1. trigonal Ba2CaS3 [P-3m1]: SevenNet-0 (machine-learned potential) bulk modulus B0 45 GPa
2. tetragonal La2FeO4 [I4/mmm]: DFT (LDA) net magnetic moment μ 0.40 μ_B/atom